crystal; symmetry; theory; remark; formation energy [eV per atom]
Hf8V; I4/mmm; SG4; doubtful: it includes the strain energy of another functional's geometry; 0.17